Computed values

Within r2SCAN-D4//PBE0-D3(BJ), the gas-phase reaction InEt3 + H2O → InEt2(OH) + C2H6 (remark: not checked against measurements; the barrier from the reactants' complex may be much higher) is found to have an activation enthalpy at 298 K (one step, from separated reactants) of 12.2 kJ/mol.
Within CCSD(T)//PBE0-D3(BJ), the gas-phase reaction Ni(MeCp)2 + H2 → Ni(MeCp)H + MeCpH (remark: not checked against measurements; the saddle lies below the separated products; the program warned about an electronic state; oxidative addition wasn't searched) is found to have an activation enthalpy at 298 K (one step, from separated reactants) of 177.2 kJ/mol.
Within CCSD(T)//PBE0-D3(BJ), the gas-phase reaction GeH3(OEt) → GeH2 + EtOH (remark: not checked against measurements) is found to have an activation enthalpy at 298 K (one step) of 232.7 kJ/mol.
the homogeneous gas reaction of MoO2F2 with CO yielding MoOF2 and CO2 by transfer of an oxygen atom was studied in PW6B95-D3(BJ)//ωB97X-D3(BJ) (remark: the same calculation in ωB97M-V missed its lab check on activation energies), where its activation enthalpy at 298 K (from separated reactants, triplet path) equals 275.6 kJ/mol.